DFT results

[HSE06 hybrid DFT] silicon, substitutional Pd impurity (Pd_{Si}), in its lowest form at each charge (remark: the spin is unsure; a charge isn't stable at this strain): change in defect formation energy at -2% biaxial strain in the (001) plane, most favorable orientation, charge state -1, Fermi level at the VBM = -374 meV